r2SCAN meta-GGA predicts that Cd2CP2O6Cl2·5H2O (P-1, no. 2) has an electronic permittivity by r2SCAN of 2.70. r2SCAN meta-GGA predicts that CaFe2O4-type Y2SrO4 has an electronic permittivity by r2SCAN of 3.85. r2SCAN meta-GGA gives InSbF6 (R-3, no. 148) an electronic permittivity by r2SCAN of 2.78. r2SCAN meta-GGA gives Al8SbP7 (F-43m) an electronic permittivity by r2SCAN of 7.74.